Calculated properties

With HSE06, we obtain for interstitial W in baddeleyite-type hafnium dioxide (charge -1, spin 1/2, about C1 symmetry, nucleus: O with 4 Hf at 2.15 to 2.26 Å, 3.03 Å from the atom with the most spin) a ¹⁷O principal hyperfine coupling constant (smallest in magnitude) of -36.8 MHz, a ¹⁷O A-tensor eigenvalue of intermediate magnitude of -36.8 MHz, a largest-magnitude principal value of the ¹⁷O hyperfine tensor of -56.6 MHz and a core contribution to the ¹⁷O Fermi contact term of 4.76 MHz.